When outward hopping of S atoms at the NiSi(111) surface with Ni/Si termination (axes b < a < c, 1.3 S atoms/nm², from its most stable site up to 2.15 Å deep to that on the surface) is calculated with BEEF-vdW + harmonic transition-state theory on rescaled rev-vdW-DF2 geometries and vibrations (remark: not checked against measurements; a whole plane shifted sideways, so it may depend on the slab's size; metastable, as a structure with a displaced host atom lies over 1 eV lower; rough, as the saddle is mainly a motion of other atoms; the saddle leads to a state with a displaced host atom; almost no barrier, so only a formal rate), the log10 of the rate constant in s⁻¹ (200 °C) is 12.8, the log10 of the rate constant in s⁻¹ (300 °C) is 12.8 and the log10 of the rate constant in s⁻¹ (400 °C) is 12.8.

We ran transition-state theory on PBE0-D3(BJ) with Lindemann falloff on the gas-phase reaction Rh(CH2CHCH2)3 → Rh(CH2CHCH2) + CH2CHCH2CH2CHCH2 (remark: the same calculation in ωB97M-V missed its lab check on main-group rates; the saddle lies below the separated products) and found that its log10 of the rate constant in s⁻¹ (300 °C, in 100 Pa of N2) is 0.7.

We ran rev-vdW-DF2 + harmonic transition-state theory on N diffusing outward at the Rh(111) surface (N_sub → N_ads between lowest-energy sites, starting depth ≤ 2.15 Å, weakest-bound of 6 adatoms per cell (10.6 nm⁻²), the rest coadsorbed) (remark: not checked against measurements; the saddle leads to a state with a displaced host atom) and found that its log10 of the rate constant in s⁻¹ (200 °C) is 1.1, its log10 of the rate constant in s⁻¹ (300 °C) is 3.2 and its log10 of the rate constant in s⁻¹ (400 °C) is 4.7.

We ran r²SCAN+rVV10 + harmonic transition-state theory on rescaled rev-vdW-DF2 geometries and vibrations on inward hydrogen diffusion at CoSi2(111) (Si-terminated) (the most weakly bound atom of an adsorbed layer of 10.1 H atoms/nm² (5 per cell), with the others left on the surface, from its most stable site up to 2.58 Å deep to that 2.58 to 5.16 Å deep, no tunneling) (remark: not checked against measurements; the thin clean slab is slightly more stable with its upper planes slid) and found that its log10 of the rate constant in s⁻¹ (200 °C) is 10.8, its log10 of the rate constant in s⁻¹ (300 °C) is 11.2 and its log10 of the rate constant in s⁻¹ (400 °C) is 11.5.

When the reaction Si-O + NH3 → Si-NH2 + H-O of one molecule with one Si-O bond in porous organosilicate glass (SiCOH) with two methyl groups to three Si (modelled as Si27C18O45H54) (at one 1.62 Å bond picked as typical, with the attacked Si bonded to 3 O and 1 C, and the leaving O to 2 Si at an angle of 152° to the bond) is calculated with transition-state theory on r²SCAN+rVV10 (remark: not checked against measurements; the glass is a bond-switching model; may be several orders of magnitude too high; no tunnelling or back reaction), the log10 of the rate constant in s⁻¹ (once the molecule is beside the bond, 25 °C) is -21.0 and the log10 of the rate per bond in s⁻¹ (in equilibrium with the gas at 1 bar, 25 °C) is -21.4.

We ran transition-state theory on ωB97M(2)//PBE0-D3(BJ) with Lindemann falloff on the gas-phase reaction AlHI2 → AlI + HI (remark: the same calculation in ωB97M-V missed its lab check on main-group rates) and found that its log10 of the rate constant in s⁻¹ (300 °C, in 100 Pa of N2) is -11.1.

When C diffusing outward at the Ru(0001) surface (1.7 C atoms/nm², from the lowest-energy site at a depth of 2.15–4.3 Å to the lowest-energy site within 2.15 Å below the surface) is calculated with RPBE + harmonic transition-state theory on rescaled rev-vdW-DF2 geometries and vibrations, the log10 of the rate constant in s⁻¹ (200 °C) is -7.0, the log10 of the rate constant in s⁻¹ (300 °C) is -3.5 and the log10 of the rate constant in s⁻¹ (400 °C) is -1.1.

We ran BEEF-vdW + harmonic transition-state theory on rescaled rev-vdW-DF2 geometries and vibrations on inward diffusion of H at the ferromagnetic Ni(111) surface (2.1 H atoms/nm², from its most stable site on the surface to that up to 2.15 Å deep, no tunneling) and found that its log10 of the rate constant in s⁻¹ (200 °C) is 4.7, its log10 of the rate constant in s⁻¹ (300 °C) is 6.2 and its log10 of the rate constant in s⁻¹ (400 °C) is 7.2.

When O diffusing outward at the Cu(111) surface (2.0 O atoms/nm², from the lowest-energy site at a depth of 2.15–4.3 Å to the lowest-energy site within 2.15 Å below the surface) is calculated with RPBE + harmonic transition-state theory on rescaled rev-vdW-DF2 geometries and vibrations, the log10 of the rate constant in s⁻¹ (200 °C) is 4.6, the log10 of the rate constant in s⁻¹ (300 °C) is 6.0 and the log10 of the rate constant in s⁻¹ (400 °C) is 7.0.

When the reaction Si-O + H2O → Si-OH + H-O of one molecule with one Si-O bond in densified non-crystalline SiO2 (one bond chosen as representative, 1.62 Å long, coordination 4 O at the attacked Si and 2 Si at the leaving O, angle at that O 137°) is calculated with transition-state theory on r²SCAN+rVV10 (remark: not checked against measurements; the glass is a bond-switching model; other bonds change too; may be several orders of magnitude too high; includes the molecule's move from another atom, where it may react more easily; rough, as the saddle's unstable mode wasn't resolved; the attacked bond doesn't fully break; no tunnelling or back reaction), the log10 of the rate constant in s⁻¹ (once the molecule is beside the bond, 25 °C) is -20.0.

When hydrogen outdiffusion at silicon-terminated tetragonal MoSi2(112) (areal density 1.2 H atoms/nm², from the strongest binding site no more than 2.15 Å below the surface to the strongest one on it, ignoring tunnelling) is calculated with r²SCAN+rVV10 + harmonic transition-state theory on rescaled rev-vdW-DF2 geometries and vibrations (remark: not checked against measurements), the log10 of the rate constant in s⁻¹ (200 °C) is 7.7, the log10 of the rate constant in s⁻¹ (300 °C) is 8.7 and the log10 of the rate constant in s⁻¹ (400 °C) is 9.3.

When the reaction Si-H + HCl → Si-Cl + H2 of one molecule with one Si-H bond in hydrogenated amorphous silicon carbide (SiC:H) with 42% H (modelled as Si40C44H60) (at one 1.49 Å bond picked for a low transition state and for a low product, with the attacked Si bonded to 1 H and 3 C, and the leaving H to 1 Si) is calculated with transition-state theory on r²SCAN+rVV10 (remark: not checked against measurements; the glass is a bond-switching model; may be several orders of magnitude too high; no tunnelling or back reaction), the log10 of the rate constant in s⁻¹ (once the molecule is beside the bond, 25 °C) is 2.8 and the log10 of the rate per bond in s⁻¹ (in equilibrium with the gas at 1 bar, 25 °C) is -6.0.